Simulation summary

D88 Zr5Si3 by r²SCAN+rVV10 -> crystal cohesive energy 6.43 eV atom⁻¹
Heusler Pd2LiGe by DFT-r2SCAN -> crystal cohesive energy 4.00 eV atom⁻¹